Tl2Se5 (space group I4/m) by DD-r²SCANH => theoretical energy band gap 1.39 eV